First-principles data

Within PBEsol, intermetallic Ir2Pt(100) (I4/mmm) (film 6.8 angstroms in thickness) is found to have a work function Φ of 5.11 eV.
Within LDA, the point defect V_Pt⁰ in ruthenium platinum oxide (RuPtO4) (I41md) (24 atoms per supercell) is found to have a mean density of states in a window of roughly ±0.4 eV centred on EF of 0.566 states/eV per atom.
intermetallic Pt3NiCuAl3 (R3) was studied in r²SCAN, where its lattice parameter a equals 6.763 Å and its unit cell dimension c equals 8.380 Å.
intermetallic CuZn2Al(100) (Pmmn) (film 6.4 angstroms in thickness) was studied in HSE06 (remark: doubtful), where its work function Φ equals 4.52 eV.
The (0001) surface of Sn2Se3 (tin sesquiselenide) (R-3c) (film 13.0 angstroms in thickness) was studied in HSEsol, where its calculated smallest direct gap equals 0.673 eV.
Within Hartree-Fock, Mg2ZnCd2HgTe6 (Cm) is found to have a calculated band-gap energy of 7.31 eV.
Within PBEsol+D3, AlB5N6 (P3m1) is found to have a calculated maximum gap around the Fermi energy of 3.184 eV and a calculated energy gap between occupied and unoccupied states of 3.184 eV.
Within r²SCAN, a neutral O interstitial in Fe3Co (I4/mmm) (32-atom cell, Fe-rich) (remark: doubtful: it includes the strain energy of another functional's geometry) is found to have a formation energy of 1.07 eV.